Computed values

## ordered Ge<sub>0.25</sub>Si<sub>0.75</sub> (space group P-4m2, No. 115), cobalt dopant on a silicon site, ordered alloy, Wyckoff position 1c coordinated by 4 Si atoms at 2.36 Å on average
r²SCAN results
remark: may be far off, from a poor partition
Bader charge of the Co atom in charge state +1: -0.68 e
Bader charge of the Co atom in charge state 0: -0.57 e

## 3C-SiC (space group F-43m), interstitial Co
r²SCAN results
Bader charge of the Co atom in charge state +3: 0.31 e
Bader charge of the Co atom in charge state +2: 0.20 e
Bader charge of the Co atom in charge state +1: 0.23 e
Bader charge of the Co atom in charge state 0: -0.05 e
Bader charge of the Co atom in charge state -1: -0.33 e

## anatase TiO<sub>2</sub> (space group I4<sub>1</sub>/amd, No. 141), cobalt interstitial
r²SCAN results
remark: this charge state isn't settled
Bader charge of the Co atom in charge state +5: 1.67 e
Bader charge of the Co atom in charge state +4: 1.68 e

## bare CoO(100), top Co atom (originally bonded to 5 O) carrying 2 hfac (the surface has 2 H on its O atoms), 1.42 nm² cell
r2SCAN+rVV10 results
remark: crowded by its periodic images
net Bader charge on the Co atom: 1.28 e
total Bader charge of the ligands: -1.79 e
outward relaxation of the Co atom: 0.98 Å
shortest bond length between the Co atom and the surface: 1.92 Å
N<sub>b</sub>(Co–surface), remaining: 2

## In3AlAs4 (space group P-43m), interstitial Co, an ordered alloy
r2SCAN+rVV10 results
Bader charge of the Co atom in charge state +2: 0.56 e
Bader charge of the Co atom in charge state +1: 0.29 e

## monoclinic HfO<sub>2</sub>, cobalt interstitial
r²SCAN results
Bader charge of the Co atom in charge state +4: 1.53 e
Bader charge of the Co atom in charge state +3: 1.39 e
Bader charge of the Co atom in charge state +2: 1.09 e
Bader charge of the Co atom in charge state 0: 0.40 e
Bader charge of the Co atom in charge state -1: 0.04 e

## α-Ga<sub>2</sub>O<sub>3</sub>, cobalt interstitial
r²SCAN results
Bader charge of the Co atom in charge state +4: 1.58 e
Bader charge of the Co atom in charge state +3: 1.38 e
Bader charge of the Co atom in charge state +1: 0.78 e

## Co(0001) (one adatom), added Co atom (originally bonded to 3 Co) carrying 2 Cl and 2 CO, 1.31 nm² supercell
r2SCAN+rVV10 results
remark: a state may be metastable
net Bader charge on the Co atom: 0.62 e
total Bader charge of the ligands: -2.03 e
outward relaxation of the Co atom: 0.28 Å
shortest bond length between the Co atom and the surface: 2.42 Å
N<sub>b</sub>(Co–surface), remaining: 3

## CoCl<sub>2</sub>(10-14) with a single CoCl<sub>2</sub> unit added, added Co atom (originally bonded to 4 Cl) carrying 1 TMEDA (TMEDA = tetramethylethylenediamine), 1.49 nm² supercell
r2SCAN+rVV10 results
net Bader charge on the Co atom: 1.19 e
total Bader charge of the ligands: 0.22 e
outward relaxation of the Co atom: 1.03 Å
shortest bond length between the Co atom and the surface: 2.27 Å
N<sub>b</sub>(Co–surface), remaining: 3

## 3R-MoS2 (space group R3m), Co on Mo's site
r2SCAN+rVV10 results
Bader charge of the Co atom in charge state -2: 0.91 e

## ordered Hf<sub>0.5</sub>Zr<sub>0.5</sub>O<sub>2</sub> (space group Cmmm, No. 65), cobalt dopant on a zirconium site
r²SCAN results
remark: this charge state isn't settled
Bader charge of the Co atom in charge state +3: 1.85 e
Bader charge of the Co atom in charge state -1: 1.76 e

## zinc-blende InSb, cobalt dopant on an indium site
r2SCAN+rVV10 results
Bader charge of the Co atom in charge state -1: 0.30 e